DFT results

At the rev-vdW-DF2 level, an ordered monolayer of the phosphonic acid C2H7O3P (R-PO(OH)2 → RPO3H* + ½ H2, R = ethyl) on W(110) (clean surface) (4.72 molecules per nm², 1 per cell) (remark: this kind of calculation missed its lab check) shows a coating thickness t (highest atom of the surface before coating to highest atom of the monolayer, H ignored) of 5.0 Å.

According to LDA, wurtzite GaN with Mg on 8.33% of the cation sites and Si on 8.33% of the cation sites (stress-free, one quasi-random Ga40Mg4Si4N48 cell) (remark: not checked against measurements) has a static dielectric tensor component ε$_{11}$ = ε$_{22}$ at constant strain (3 ∥ c) of 9.78 and a static dielectric tensor component ε$_{33}$ at fixed strain of 10.81.

At the LAK on r²SCAN geometries level, a Ga atom (bonded to 5 O; 3.70 Å from the defect) at interstitial H (charge -1; as a hydroxyl; nearest metals Zn at 2.4 Å, Zn at 2.5 Å, Zn at 2.6 Å, Zn at 2.8 Å and Ga at 2.8 Å) in amorphous Ga-Zn mixed oxide with a molar Ga-to-Zn ratio of 2:1 (remark: such values missed their lab check; a learned potential made the glass; metals trap two of the electrons, and in HSE06 such forms are almost never as stable as charge +1; includes a lasting rearrangement of the glass) shows a ⁷¹Ga quadrupolar coupling constant C_Q of -11.7 MHz.

According to r²SCAN+rVV10//rev-vdW-DF2, cleavage of iodine from surface-bound SiH$_2$I, with SiH$_2$ and I both staying adsorbed, on C54-TiSi$_2$(111) terminated by silicon (remark: not checked against measurements) has a reaction energy for separately adsorbed reactants and products of -0.23 eV.

According to r2SCAN, Rh (space group Fm-3m) (under a constant hydrostatic pressure of 8 GPa, in shear on (111) along [11-2], other stresses relaxed, stress and strain counted from the hydrostatic state) has a bond length d of the most stretched Rh–Rh pair at a shear strain of 14% of 2.861 Å and a bond length d of the most stretched Rh–Rh pair at a shear strain of 17.5% of 2.922 Å.

According to r2SCAN, TiAlN2 (space group I41/amd) (an ordered alloy) has a B$_0$ of 278 GPa.

At the transition-state theory on r²SCAN+rVV10 level, the reaction Ru(CO)3(dmbd·H)* + H2 → RuH(CO)3* + dmbd·H2 on methylated amorphous SiO2 (a model of SiOCH), with 2.8 Si-CH3 and 1.4 OH per nm², carrying the product of O-H* + Ru(dmbd)(CO)3 → O-Ru(CO)3(dmbd·H)* (1.45 nm² cell, gas at 10 Pa) (remark: not checked against measurements; one patch of a glass that a learned potential made; the slab may have a lower form) shows an Arrhenius activation energy for product desorption into the gas phase at 250 °C of 0.71 eV, a log10(ν$_{des}$ / s⁻¹) of the gaseous product at 250 °C of 17.3 and a base-10 logarithm of the product desorption rate constant in s⁻¹ at 250 °C of 10.4.

At the ωB97X-D3(BJ) level, gaseous CaF (name: calcium monofluoride) shows a Hirshfeld partial charge on calcium of 0.47 e, a Hirshfeld partial charge on fluorine of -0.47 e, a Hirshfeld atomic spin population of calcium of 0.99 and a Hirshfeld atomic spin population of fluorine of 0.01.

At the ωB97X-D3(BJ) level, the transition state of the gas-phase oxidative addition Ir(CH2CHCH2)(CO)3 + NH3 → IrH(CH2CHCH2)(NH2)(CO)3 (singlet path) shows a N-H distance (breaking bond) of 1.49 Å, a Mayer bond order for the N-H bond being cleaved of 0.43, an incipient Ir–N bond distance of 2.15 Å, a Mayer bond order of the incipient Ir···N bond of 0.50, an incipient Ir–H bond distance of 1.65 Å and a Mayer bond order of the incipient Ir···H bond of 0.52.

According to PBEsol on HSE06 geometries, the model's 55 O atoms bonded to three Al in the amorphous Al2O3 in a stack of a-Al$_2$O$_3$/(-201) β-Ga$_2$O$_3$ heterostructure (remark: atoms' shifts narrowly missed their lab check; one small model of the interface; the glass has partly ordered; includes this model's interface dipole) has a mean initial-state O 1s binding-energy shift (relative to the mean line inside the β-Ga2O3) of -0.75 eV, a lowest initial-state O 1s binding-energy shift (relative to the mean line inside the β-Ga2O3) of -1.93 eV and a highest initial-state O 1s binding-energy shift (relative to the mean line inside the β-Ga2O3) of 0.13 eV.

At the harmonic transition-state theory on RPBE//rev-vdW-DF2 level, the reaction SiH2N(C(CH3)(NCH3))(CH3)* → SiHN(C(CH3)(NCH3))(CH3)* + H* on Si-terminated MnP-type RhSi(011) (axes b < a < c) shows a log10(k$_f$/s⁻¹) at 200 °C of 11.2, a log10(k$_f$/s⁻¹) at 300 °C of 11.6, a log10(k$_f$/s⁻¹) at 400 °C of 11.8 and a 300 °C reverse rate constant per site at unit coverages, log10(k/s⁻¹) of 10.5.

According to ωB97M-V/SMD//B3LYP-D4, the aqueous cleavage of the Si-N bond of Si(NH2)3-NH2 (a cluster model of silicon nitride) by H3PO4 (3 further explicit waters, etchant at 1 mol/L, an alternative to the lowest path found, associative path) (remark: this method missed its lab check; ωB97M-V's Si-N barriers are far below those from measured etch rates) has an activation free energy at 25 °C (largest rise from the reactants or any earlier minimum) of 43.2 kJ/mol.

According to PBEsol, the (22-41)[1-100] symmetric tilt grain boundary in hcp Ru (remark: the same calculation in r2SCAN missed its lab check) has an E$_{GB}$ of 1.996 J/m².

According to PBEsol, P21/c Hf$_{0.5}$Zr$_{0.5}$O$_2$ with 18.8% of the cations replaced by Sc, charge-balanced by O vacancies at 4.69% site concentration (stress-free, one quasi-random Hf13Zr13Sc6O61 cell) (remark: not checked against measurements) has a min(a$_{pc}$, b$_{pc}$, c$_{pc}$) of 5.128 Å, a length of the middle pseudocubic axis of 5.145 Å and a longest pseudocubic axis of 5.277 Å.

At the RPBE on rescaled PBEsol geometries level, a substrate-free layer, 0.2 nm thick, parallel to the (110) plane of CoAl (space group Pm-3m) (1 atomic layer) shows a N(E$_F$) of 0.600 states/(eV atom).

At the HSE06 on r²SCAN geometries level, a Ga atom (bonded to 4 O at 1.80 to 1.90 Å) (the higher in coupling of 2 such) in low-density a-InGaZnO$_4$ model with ρ = 5.53 g·cm⁻³ (defect-free, quenched sample 1) (remark: such values missed their lab check; a learned potential made the glass) shows a ⁷¹Ga quadrupolar coupling constant C_Q of 21.7 MHz.

According to r²SCAN molecular dynamics, a PKA on the Si sublattice of Si$_3$N$_4$ (β-Si3N4 structure, bonded to 4 N, 182-atom cell at 0 K, kicked about 3° off the line of one of its bonds, towards that neighbour, 3° from pointing at a bonded neighbour, 90° from the c axis, on a line that passes 0.1 Å from the N atom 1.7 Å ahead, one trajectory after a recoil of 22.6 eV) has a kinetic energy of the primary knock-on atom at 37.58 fs of 0.72 eV, a kinetic energy of the primary knock-on atom at 55.97 fs of 0.37 eV, a kinetic energy of the primary knock-on atom at 83.86 fs of 1.08 eV, a kinetic energy of the primary knock-on atom at 122.43 fs of 0.11 eV, a kinetic energy of the primary knock-on atom at 184.24 fs of 0.20 eV and a kinetic energy of the primary knock-on atom at 275.46 fs of 0.06 eV.

According to PBEsol, Al on W(110) in pseudomorphic registry (remark: the same calculation in r2SCAN+rVV10 missed its lab check on wetting) has an energy cost per film atom of growing monolayer 1 from strain-free bulk metal (negative when wetting is favoured) of -0.89 eV, a film growth energy per atom for monolayer 2, referenced to the relaxed bulk metal of -0.16 eV, a film growth energy per atom for monolayer 3, referenced to the relaxed bulk metal of 0.06 eV, a change in surface free energy from the first ML at 0 K, with the metal chemical potential set to the bulk metal of -2.02 J/m², a binding energy per atom of the first monolayer relative to free atoms (positive = bound) of 4.70 eV and an energy cost per atom of placing the first monolayer in the second layer, with the substrate's top layer above it of 1.06 eV.

At the collision theory for hard spheres 5 Å across level, the ligand redistribution PtCl2(CO)2(g) + AlH(CH3)2(g) → PtHCl(CO)2(g) + Al(CH3)2Cl(g) (remark: not checked against measurements; no saddle was found, and the real rate may be far lower) shows a log10 of an upper bound on the high-pressure-limit rate coefficient in cm³ molecule⁻¹ s⁻¹ at 100 °C of -9.5, a log10 of an upper bound on the high-pressure-limit rate coefficient in cm³ molecule⁻¹ s⁻¹ at 200 °C of -9.5, a log10 of an upper bound on the high-pressure-limit rate coefficient in cm³ molecule⁻¹ s⁻¹ at 300 °C of -9.4 and a log10 of an upper bound on the high-pressure-limit rate coefficient in cm³ molecule⁻¹ s⁻¹ at 400 °C of -9.4.

At the optB88-vdW//rev-vdW-DF2 level, SiClN(CH3)2 adsorbed on Mo/Si-terminated tetragonal MoSi2(110) (remark: the same calculation in rev-vdW-DF2 missed its lab check) shows a formation energy with gas-phase CH$_4$, NH$_3$, SiH$_4$, HCl and H$_2$ molecules as reference of -0.89 eV.

At the HSE06 level, a regular In-O bond near the interface of amorphous Al2O3 on amorphous InGaZnO4 (2.0 Å into the amorphous InGaZnO4 from interface 1, total charge 0, reaction: In-O + NH3 → In-NH2 + H-O) (remark: one path at one site in one model; the bonds that change differ from those named; an end point may not be fully relaxed; the path dips below its end; not checked against measurements) shows a reaction energy, ΔE of 0.36 eV.

At the r²SCAN+rVV10 level, Br/h-BN (one atom on a free-standing monolayer with a single N vacancy) (the relaxed defect's two sides differ, and one is called the upper, where it lands from above) (remark: within the noise) shows a guest harmonic frequency ω (mode 2 in descending order, sheet held rigid) of 85 cm-1 and a 3rd highest harmonic normal-mode frequency of the guest with all host atoms frozen of 73 cm-1.

According to r2SCAN, Ru migration by the interstitial mechanism in ZrB2 (space group P6/mmm) has a μ(Ru) in the lowest-energy state of 0.0 Bohr magnetons, a relaxation volume in the lowest-energy state of 28.3 Å^3, a minimum Ru-B distance in the ground state of 2.03 Å and a minimum Ru-Zr distance in the ground state of 2.63 Å.

At the HSE06 on r²SCAN+rVV10 geometries level, polar orthorhombic ZrO$_2$ (space group Pca2_1) with 6.25% of the cations replaced by Ga and 6.25% by Ta (stress-free, one quasi-random Zr28Ga2Ta2O64 cell, uniform polarization reversal through the tetragonal structure) (remark: not checked against measurements) shows a polarization reversal barrier of 21.1 meV per formula unit.